Simulation summary

When dichlorobis(cyclopentadienyl)hafnium adsorbed on OH- and NH-terminated β-Si3N4(0001) (6.0 OH/nm², 6.0 NH/nm²) (lateral cell area: 1.50 nm²) is calculated with transition-state theory on r2SCAN+rVV10 (remark: not checked against measurements; the slab has a lower form), the Arrhenius activation energy for molecular desorption (250 °C) is 0.67 eV, the log₁₀ of the Arrhenius prefactor for desorption of the intact molecule, in s⁻¹, at 250 °C is 17.8, the common logarithm of k_des in s⁻¹ for the molecularly adsorbed species leaving intact at 150 °C is 9.8, the common logarithm of k_des in s⁻¹ for the molecularly adsorbed species leaving intact at 250 °C is 11.3, the common logarithm of k_des in s⁻¹ for the molecularly adsorbed species leaving intact at 350 °C is 12.3 and the common logarithm of k_des in s⁻¹ for the molecularly adsorbed species leaving intact at 450 °C is 13.0.

When the intrinsic I_2 fault on the (0001) plane in hexagonal Ge (P6_3/mmc, #194) (with a periodicity of 53 Å) is calculated with TASK on r2SCAN geometries (remark: not checked against measurements; a shift away from the gap comes only from the repetition), the computed band-gap shrinkage is -0.025 eV, the ΔE_VBM (E_VBM minus that of the perfect crystal) is -0.017 eV and the ΔE_c relative to the perfect crystal (positive = higher in energy) is 0.007 eV.

We ran r2SCAN+rVV10 on lanthanum-doped Hf0.5Zr0.5O2, monoclinic P21/c polymorph, 18.8% cation-site substitution, 4.69% of O sites vacant as compensation (zero pressure, one Hf13Zr13La6O61 SQS) (remark: not checked against measurements) and found that its one third of the trace of the optical dielectric tensor is 4.60.

When gaseous Ta(OEt)5⁺ (doublet, cation of: pentaethoxotantalum) is calculated with ωB97X-D3(BJ), the Hirshfeld partial charge on tantalum is 0.90 e, the least positive Hirshfeld charge on one ethoxo ligand is -0.06 e, the most positive Hirshfeld charge on one ethoxo ligand is 0.26 e, the net Hirshfeld spin population at the Ta site is 0.01, the lowest Hirshfeld spin population on one ethoxo ligand is 0.00 and the highest Hirshfeld spin population on one ethoxo ligand is 0.95.

When an adlayer of CH3 on Mo/Si-terminated tetragonal MoSi2(110) (1.25 nm² cell) is calculated with RPBE//rev-vdW-DF2 (remark: not checked against measurements; the surface itself rearranges; at best metastable in rev-vdW-DF2; a forced packing, past saturation), the mean adsorption energy per adsorbate at 12.8 per nm² (negative values mean binding) is -0.43 eV.

When an isolated neutral Re–Pb atom pair (lowest state found, referenced to the free atoms) is calculated with scalar-relativistic LDA (remark: not checked against measurements), the energy relative to the separated atoms at R = 1 Å is 350.8 eV and the energy relative to the separated atoms at R = 1.1 Å is 223.7 eV.

We ran transition-state theory on rev-vdW-DF2//r2SCAN+rVV10 on the reaction AsH3(g) + CH3* → AsH2* + CH4(g) (exchange with a surface group; the molecule's H atom bonds to the surface group's C atom, and the rest of the molecule stays on the surface) at a surface In atom on otherwise clean mixed-dimer InP(001)-(2×4) surface (neighbouring P site occupied by H, cell area 2.77 nm²) (remark: not checked against measurements) and found that its base-10 logarithm of the per-site rate (s⁻¹, per free site) of barrier crossing from the gas at 1 Torr and 400 °C is -6.0, its base-10 logarithm of the per-site rate (s⁻¹, per free site) of barrier crossing from the gas at 1 Torr and 550 °C is -4.6, its base-10 logarithm of the per-site rate (s⁻¹, per free site) of barrier crossing from the gas at 1 Torr and 700 °C is -3.5 and its log10 of the rate constant in s⁻¹ from the adsorbed state at 400 °C is 2.3.

We ran r2SCAN+rVV10 on magnesium-doped anatase TiO2 (8 f.u. cell, 1 Ti → Mg, 1 additional Mg inserted interstitially) (most stable of the configurations tested, unstressed, P1 space group, axes in the ideal anatase setting with a ≤ b) (remark: this method missed its lab check; the cell is polar, so this may be a frozen ferroelectric's response) and found that its wavenumber of the soft transverse optical phonon polarised along a is 144 cm-1, its polar soft-mode frequency ω_SM along b is 196 cm-1, its soft-mode frequency along the c axis is 144 cm-1, its relative weight of the soft mode in the phonon part of the permittivity (E ∥ a) is 0.14, its b-axis soft-mode contribution normalized to the b-axis ionic dielectric constant is 0.25 and its soft-mode fraction of the ionic dielectric constant along c is 0.18.

When gaseous SiF2(CH3)2 (10 Pa in 100 Pa of N2) is calculated with unimolecular rate theory on ωB97M(2)//PBE0-D3(BJ) (remark: the same calculation in ωB97M-V missed its lab check on main-group rates; faster routes may be missing), the common logarithm of the upper bound to the total one-step unimolecular thermal decomposition rate in s⁻¹ at 100 °C is -37.9, the common logarithm of the upper bound to the total one-step unimolecular thermal decomposition rate in s⁻¹ at 200 °C is -26.6, the common logarithm of the upper bound to the total one-step unimolecular thermal decomposition rate in s⁻¹ at 300 °C is -18.9, the common logarithm of the upper bound to the total one-step unimolecular thermal decomposition rate in s⁻¹ at 400 °C is -13.4 and the conservative (lower-bound) decomposition temperature, total one-step unimolecular rate of 0.01 s⁻¹ is 775 °C.

We ran vdW-DF2 on N adatom on a bare Mo(110) slab (coverage of 0.89 × 10¹⁴ cm⁻²) and found that its shortest adsorbate–surface N–Mo distance is 1.99 angstrom.

When the gas-phase reaction InCl2Br → InCl2 + Br is calculated with ωB97M-V//PBE0-D3(BJ) (remark: not checked against measurements), the bond dissociation enthalpy at 298 K is 304.1 kJ mol⁻¹, the ΔG_rxn at 298 K and 1 bar is 265 kJ mol⁻¹, the ΔG_rxn at 500 K and 1 bar is 237 kJ mol⁻¹ and the ΔG_rxn at 700 K and 1 bar is 209 kJ mol⁻¹.

When the surface reaction CCHCHC(C)CHC_ads → CCHCHCCHC_ads + C_ads over Ir(111) is calculated with rev-vdW-DF2 (remark: this method missed its lab check; the saddle is mainly another motion than the bond's breaking), the activation barrier relative to the adsorbed reactant is 1.46 eV.